Simulation summary

RaSb$_2$O$_6$ (P-31m, No. 162) by HSEsol -> calculated band-gap energy 4.59 eV
In2GaTe2Se (I4mm), (100) surface, 6.3 Å film by DFT (PBEsol) -> surface energy 0.38 J/m²
niobium tin platinum sulfide (NbSn$_2$PtS$_8$) (P2/m, No. 10), sheet, 2 ML by vdW-DF2 -> calculated band-gap energy 0.00 eV
chromium aluminum fluoride (CrAlF$_6$) (R-3, No. 148), (11-20)-oriented surface, d$_{slab}$ = 7.4 Å by r2SCAN+rVV10 (remark: doubtful: it includes the strain energy of another functional's geometry) -> surface energy 1.18 J/m²
Ba$_2$In$_3$Ga$_4$Sn intermetallic (P-4m2, No. 115), neutral Ga self-interstitial, 30-atom host supercell, chemical potentials taken from the elemental phases by PET-OMat-S (machine-learned potential) -> energy of formation 1.48 eV
Mg$_3$La$_2$Co$_2$ intermetallic (C2/m, No. 12) by r2SCAN meta-GGA -> min. internuclear distance 2.240 Å
YPdAl (Pnma) by HSE06 hybrid DFT -> calculated band-gap energy 0.00 eV
BaRhZn2 (R3m) by r2SCAN meta-GGA -> D(E) averaged from about 0.4 eV below to about 0.4 eV above E$_F$ 0.483 states/eV per atom
CdZn3Se2Te2 (Amm2) by DFT (PBEsol) -> G$_{VRH}$ 21.94 GPa, isotropic Young's modulus in the Voigt–Reuss–Hill (VRH) scheme 57.87 GPa, ν (Hill average) 0.319
TaNb$_2$Se$_6$H$_3$ (Cm, No. 8) by DFT-LDA (remark: doubtful) -> electron effective mass m* 0.53 mₑ
Rh$_2$PtNi intermetallic (P4/mmm, No. 123), substitutional Cu impurity at the Ni site, on 1 of 8 sublattice sites by BEEF-vdW (remark: doubtful: it includes the strain energy of another functional's geometry) -> substitution energy E$_{sub}$ 0.14 eV
potassium calcium bismuth oxide (KCa$_2$BiO$_5$) (Immm, No. 71) by MACE-MPA-0 (machine-learned potential) -> formation enthalpy -2.08 eV/atom
Na$_3$Li$_2$SbO$_5$ (Cm, No. 8) by HSE06 hybrid DFT -> mean atomic volume 12.1 A^3/atom
Sc$_2$V$_2$Ge$_2$N (I4/mmm, No. 139), neutral missing Ge atom, 35-site supercell by PBEsol+DMFT -> highest long-lived on-site d-electron moment in the paramagnetic (PM) phase 0.256 Bohr magnetons, largest unscreened (instantaneous) d-shell local moment 1.889 Bohr magnetons
potassium rhodium selenide (KRhSe$_2$) (R-3m, No. 166), (11-20)-oriented surface, d$_{slab}$ = 7.7 Å by DFT (PBEsol) -> conduction band minimum below the vacuum level 3.45 eV
lead tin selenide (PbSnSe$_2$) (C2/m, No. 12) by MACE-MPA-0 (machine-learned potential) -> mean atomic volume 28.9 A^3/atom
K$_2$SiAs$_2$ (Ibam, No. 72), substitutional Se impurity at the As site, on 1 of 12 sublattice sites by r2SCAN meta-GGA -> net spin magnetization integrated over the cell 1 Bohr magnetons, largest local magnetic moment (spin contribution) 0.242 Bohr magnetons
Ir$_3$InAl$_2$ intermetallic (P4/mmm, No. 123), (110)-oriented surface, d$_{slab}$ = 4.2 Å by WC -> D(E) averaged from about 0.2 eV below to about 0.2 eV above E$_F$ 0.830 states/eV per atom
hexagonal Ti$_3$Sn, substitutional Pb impurity at the Sn site, on 1 of 6 sublattice sites by SCAN -> D(E) averaged from about 0.4 eV below to about 0.4 eV above E$_F$ 1.137 states/eV per atom
mercury zinc telluride (HgZnTe$_2$) (I-42d, No. 122), (110)-oriented surface, d$_{slab}$ = 13.4 Å by r2SCAN meta-GGA -> surface energy 0.23 J/m²
Ni$_3$Zn$_4$ intermetallic (P6$_3$/m, No. 176), neutral missing Ni atom, Ni-rich case, periodic cell with 28 atoms by HSE06 hybrid DFT (remark: doubtful: it includes the strain energy of another functional's geometry) -> energy of formation 0.92 eV
barium molybdenum fluoride (BaMoF$_6$) (R-3m, No. 166), (11-20)-oriented surface, d$_{slab}$ = 7.5 Å by HISS -> net magnetization 0.25 Bohr magnetons per atom
Co4Al3SiGe4 (I-42m) by r2SCAN meta-GGA -> mean atomic volume 14.3 A^3/atom
calcium lanthanum tantalum oxide (Ca$_2$LaTaO$_6$) (C2/m, No. 12), (010)-oriented surface, d$_{slab}$ = 8.8 Å by r2SCAN meta-GGA (remark: doubtful: the cells may differ in a second way, such as a distortion that only some of them made, so their differences needn't come from the stated change) -> conduction band minimum below the vacuum level 3.44 eV
MgZn3SeTe3 (Cm), (010) surface, 6.4 Å film by HISS -> ionization potential (IP) 6.33 eV
In$_2$SeS (P6$_3$mc, No. 186), substitutional Al impurity at the In site (site 1 of 4), on 1 of 24 sublattice sites by r2SCAN+D3(BJ) -> lattice parameter a 3.936 Å, cell parameter along the c axis 33.14 Å, doped-site bond distance d$_{avg}$, averaged over the 4 nearest neighbours 2.493 Å, relative change in volume per atom -0.724 %
rubidium ruthenium fluoride (RbRuF$_6$) (R-3m, No. 166), (11-20)-oriented surface, d$_{slab}$ = 11.7 Å by r2SCAN meta-GGA -> ionization potential (IP) 8.42 eV
Mg$_2$CuAs$_2$O$_8$ (P-1, No. 2) by DFT (PBEsol) (remark: doubtful: two programs disagree under PBEsol) -> electron effective mass m* 6.53 mₑ
YZr$_2$Ga intermetallic (Cmcm, No. 63), (110)-oriented surface, d$_{slab}$ = 4.2 Å by r2SCAN meta-GGA (remark: doubtful) -> D(E) averaged from about 0.2 eV below to about 0.2 eV above E$_F$ 1.318 states/eV per atom
Sn$_2$SiGe$_2$ (Cm, No. 8), substitutional P impurity at the Ge site (next to 1 Ge, 1 Si and 2 Sn), 25% P-doped by TM -> D(E) averaged from about 0.4 eV below to about 0.4 eV above E$_F$ 0.268 states/eV per atom
cadmium zinc sulfide (CdZnS$_2$) (Cm, No. 8), (010)-oriented surface, d$_{slab}$ = 3.9 Å by PET-MAD-S 1.6 (machine-learned potential) -> surface energy 0.40 J/m²
Ga$_6$P$_5$As (P31m, No. 157), substitutional S impurity at the P site (site 2 of 2), on 1 of 15 sublattice sites by PBEsol+D3 (remark: doubtful: it includes the strain energy of another functional's geometry) -> substitution energy E$_{sub}$ 0.14 eV